First-principles data

Q: What does the bands' velocities (r2SCAN, with PBEsol's spin-orbit correction) give for tetragonal CHf<sub>2</sub>N in I4<sub>1</sub>/amd (spin-orbit: if heavy)?
A: The Drude plasma frequency from r2SCAN, SOC-corrected where applicable is 6.27 eV.